compound; space group; case; functional; remark; result
Cu₄TlS₃; P4/mmm; r²SCAN geometry; PBEsol + Boltzmann transport with a constant relaxation time; "the same calculation in r2SCAN missed its lab check on Hall coefficients for a constant mean free path; so anisotropic that a polycrystal's value can lie far from the mean"; "ordinary Hall effect (OHE) coefficient in a weak a-axis magnetic field at 295 K (negative for electrons) 1.18 ×10⁻¹⁰ m³/C; ordinary Hall coefficient R0 in the low-field limit (T = 295 K, H ∥ c, negative for electrons) 4.30 ×10⁻¹⁰ m³/C; directional mean of the ordinary Hall coefficient for ωcτ ≪ 1 at 295 K (RH < 0 for electrons) 2.22 ×10⁻¹⁰ m³/C"
TiO₂ in the rutile structure; -; (001) film at 50% of the full misfit strain on WO₂, space group I4̄, ideal rutile axes with a ≤ b, single domain, T = 0 K, constant strain; LDA; "the same calculation in r2SCAN+rVV10 missed its lab check; undoped rutile TiO2 comes out much too soft"; "ΔD/(ε0 ΔE) normal to the film between E = ±1 MV/cm 244; out-of-plane induced polarization at 1 MV/cm 21.54 μC/cm2; stored energy density U (E = 1 MV/cm, out of plane) 11.36 J/cm³"
gaseous SeCl(NEtMe); -; name: chloro(ethylmethylamido)selenium; ωB97X-D3(BJ); -; zero-point vibrational energy 3.080 eV
amorphous Si3N4 with 4.3 NH2 and 4.3 NH per nm²; -; "tricarbonyl(cycloheptatriene)molybdenum adsorbed on a full inhibitor layer of acetylacetone (enol) (bound by Hacac + NH2* → C5H7O2* + NH3; 3.4 per nm²), less one molecule per cell,, 1.16 nm² cell"; transition-state theory on rev-vdW-DF2//r2SCAN+rVV10; "not checked against measurements; one patch of a glass that a learned potential made; the slab has a lower form; with estimated vibrations"; "activation energy of non-dissociative desorption at 250 °C (Arrhenius) 0.58 eV; 150 °C rate constant for desorption as the intact molecule, as log10(k/s⁻¹) 11.0; 250 °C rate constant for desorption as the intact molecule, as log10(k/s⁻¹) 12.4"
gaseous RuCl3Br⁺; -; doublet, cation of: bromotrichlororuthenium; ωB97X-D3(BJ); -; "distance from the ruthenium centre to a ligand chlorine atom 2.114 Å; R_Ru–Br 2.249 Å; θ_min(Br–Ru–Cl) 107 deg; maximum Br-Ru-Cl angle 108 deg; Cl-Ru-Cl bond angle (min.) 108 deg; maximum Cl-Ru-Cl angle 113 deg"
polar orthorhombic (Pca21) Hf0.5Zr0.5O2 with Ni on 6.25% of the cation sites and compensating vacancies on 3.12% of the O sites; -; stress-free, one quasi-random Hf15Zr15Ni2O62 cell, lowest unconstrained path found for polarization reversal in 32 formula units; r2SCAN+rVV10; an electronic state is unsure; "V‡ per cation site 33.58 Å3; calculated bandgap energy (at the transition state) 1.91 eV"
gaseous phosphorus pentafluoride (PF5); -; "F atom (bonded to P; F-P 1.58 Å; one of 2 alike), isolated molecule"; HSE06 ΔSCF on r2SCAN+rVV10 geometries; -; "F 1s ionization potential (IP, relative to vacuum, aligned to one experimental line) 694.14 eV; F 1s binding energy shift relative to F bonded to H in gas-phase HF -0.17 eV"
wurtzite zinc(II) oxide; -; Al(Zn)-Li(Zn) complex, charge state 0; r2SCAN; such values missed their lab check; "O 1s initial-state CLS (binding-energy scale, perfect-crystal reference) of one atom at a distance of 1.1 Å from the defect centre -0.26 eV; O 1s initial-state CLS (binding-energy scale, perfect-crystal reference) of one atom at a distance of 2.1 Å from the defect centre -0.69 eV; mean initial-state O 1s binding energy shift of 2 atoms at 2.4 Å from the defect centre, relative to the pristine crystal 0.34 eV; mean initial-state O 1s binding energy shift of 2 atoms at 3.1 Å from the defect centre, relative to the pristine crystal -0.74 eV; O 1s initial-state CLS (binding-energy scale, perfect-crystal reference) of one atom at a distance of 3.3 Å from the defect centre 0.36 eV"
protolytic elimination of HI from CuI + N₂H₄ to form Cu(NH₂NH) in the gas phase; -; -; collision-limit rate theory on PBE0-D3(BJ)//ωB97X-D3(BJ); "the same calculation in ωB97M-V missed its lab check on rates; no saddle was found, and the real rate may be far lower; the pair may be trapped as a complex"; "log10 of an upper limit on the rate constant (cm³ molecule⁻¹ s⁻¹) at 100 °C in the high-pressure limit -35.1; log10 of an upper limit on the rate constant (cm³ molecule⁻¹ s⁻¹) at 200 °C in the high-pressure limit -29.5; log10 of an upper limit on the rate constant (cm³ molecule⁻¹ s⁻¹) at 300 °C in the high-pressure limit -25.9; log10 of an upper limit on the rate constant (cm³ molecule⁻¹ s⁻¹) at 400 °C in the high-pressure limit -23.3"
gaseous NbH4⁻; -; triplet, anion of: niobium tetrahydride; PBE0-D3(BJ)//ωB97X-D3(BJ); the singlet is spin-contaminated, so the true gap is probably about twice this; ΔE_elec(singlet − triplet) 0.40 eV
gas-phase dissociative electron attachment e⁻ + Pt(allyl)2 → Pt(allyl) + allyl⁻; -; -; PBE0-D3(BJ)//ωB97X-D3(BJ); not checked against measurements; thermochemical reaction threshold ΔE(0 K) 3.61 eV
slab model of the tetragonal ZrO₂ (112) surface (P42/nmc, free-standing, 8 cation layers); -; indices for (a, b, c) = (3.6, 3.6, 5.2) Å, 4 H₂O(ads) per 37 Å² on each side; one-shot HSE06 on r2SCAN+rVV10 orbitals and geometries; "not checked against measurements; it may have no barrier to the lower form; sensitive to the arrangement of H; only metastable; the k-mesh can miss a band edge"; "E_vac − E_VBM averaged over both surfaces 7.09 eV; χ (mean of both faces) 1.12 eV; calculated bandgap energy (counting any surface states) 5.98 eV"